Compound & Space group & Case & Functional & Remark & Result \\
\hline
tetragonal Na$_2$MgTiS$_4$ & I$\bar{4}$2m, no. 121 & - & PBEsol & - & lowest optical phonon at the zone centre (negative if imaginary) 80.96 cm⁻¹; mean electronic relative permittivity 5.880; long-wavelength refractive index (mean over directions) 2.425 \\
monoclinic Sr$_2$ZnPBi & P2$_1$/m, no. 11 & - & PBEsol & - & lowest optical phonon at the zone centre (negative if imaginary) 38.54 cm⁻¹ \\
orthorhombic SrLi$_2$Cu & Cmcm, no. 63 & - & HSE06 & - & lowest optical phonon at the zone centre (negative if imaginary) 52.23 cm⁻¹ \\
orthorhombic ordered Ba$_{0.25}$Ca$_{0.75}$Te & Cmmm, no. 65 & - & PBEsol & - & lowest optical phonon at the zone centre (negative if imaginary) 48.51 cm⁻¹ \\
triclinic C$_{10}$H$_{20}$MgO$_{12}$ & P$\bar{1}$, no. 2 & at 0.5 GPa & rVV10 & - & lowest optical phonon at the zone centre (negative if imaginary) 58.53 cm⁻¹ \\
NbVZr2Ti4As4 & Amm2 & - & MACE-MPA-0 (machine-learned potential) & - & lowest optical phonon at the zone centre (negative if imaginary) 60.17 cm⁻¹ \\
orthorhombic Mo$_3$Rh$_4$Ir & Cmm2, no. 35 & - & PET-OMat-S (machine-learned potential) & - & lowest optical phonon at the zone centre (negative if imaginary) 89.87 cm⁻¹ \\
trigonal NiCu$_3$InBi & P3m1, no. 156 & - & PET-OMat-S (machine-learned potential) & doubtful: it relaxed to a cell whose proportions differ from the given one's by over 8% & lowest optical phonon at the zone centre (negative if imaginary) 56.31 cm⁻¹ \\
HfTaW2Si4 & Pmmm & - & PET-OMat-S (machine-learned potential) & - & lowest optical phonon at the zone centre (negative if imaginary) -142.7 cm⁻¹ \\
Ba2Al2P2O & I4/mmm & - & MACE-MPA-0 (machine-learned potential) & - & lowest optical phonon at the zone centre (negative if imaginary) -69.13 cm⁻¹ \\
tetragonal Rb$_4$HfS$_4$ & I$\bar{4}$2m, no. 121 & - & LDA & doubtful: it relaxed to a cell whose proportions differ from the given one's by over 8% & lowest optical phonon at the zone centre (negative if imaginary) 23.89 cm⁻¹ \\
rhombohedral BaCoNi$_3$O$_8$ & R$\bar{3}$m, no. 166 & - & CHGNet 0.3.0 (machine-learned potential) & - & lowest optical phonon at the zone centre (negative if imaginary) 51.29 cm⁻¹ \\
tetragonal Ni$_{12}$InSi$_3$ & P4/mmm, no. 123 & - & PBEsol & - & lowest optical phonon at the zone centre (negative if imaginary) 83.27 cm⁻¹ \\
trigonal BaMnO$_3$ (barium manganite) & P$\bar{3}$m1, no. 164 & - & SevenNet-0 (machine-learned potential) & not the ground state & lowest optical phonon at the zone centre (negative if imaginary) 60.22 cm⁻¹ \\
tetragonal Ta$_5$WCr$_4$ & P4/mmm, no. 123 & - & PBEsol & - & lowest optical phonon at the zone centre (negative if imaginary) 37.85 cm⁻¹ \\
monoclinic ScHf$_2$VC$_4$ & P2/m, no. 10 & - & PET-OMAD-S (machine-learned potential) & - & lowest optical phonon at the zone centre (negative if imaginary) 125.5 cm⁻¹ \\
tetragonal FeCo$_3$Al$_2$ & P4/mmm, no. 123 & - & MACE-MPA-0 (machine-learned potential) & - & lowest optical phonon at the zone centre (negative if imaginary) 147.5 cm⁻¹ \\
tetragonal SrCu$_2$Ga$_2$ & P4/nmm, no. 129 & - & r2SCAN & - & lowest optical phonon at the zone centre (negative if imaginary) 34.36 cm⁻¹ \\
orthorhombic SnZrO$_3$ & Amm2, no. 38 & - & PBEsol & - & lowest optical phonon at the zone centre (negative if imaginary) -141.7 cm⁻¹ \\
tetragonal Co$_2$AgCu$_3$ & P4/mmm, no. 123 & - & PBEsol & - & lowest optical phonon at the zone centre (negative if imaginary) 78.97 cm⁻¹ \\
rhombohedral CdHfF$_6$ & R$\bar{3}$, no. 148 & - & MACE-MPA-0 (machine-learned potential) & - & lowest optical phonon at the zone centre (negative if imaginary) 78.27 cm⁻¹ \\
Y6O3N2 & C2/m & - & SevenNet-l3i5 (machine-learned potential) & - & lowest optical phonon at the zone centre (negative if imaginary) 120.4 cm⁻¹ \\
trigonal SrCd$_2$Bi$_2$ & P$\bar{3}$m1, no. 164 & - & LDA & - & lowest optical phonon at the zone centre (negative if imaginary) 36.37 cm⁻¹ \\
rhombohedral Nb$_3$MoC$_4$ & R$\bar{3}$m, no. 166 & - & PBEsol & - & lowest optical phonon at the zone centre (negative if imaginary) 92.64 cm⁻¹ \\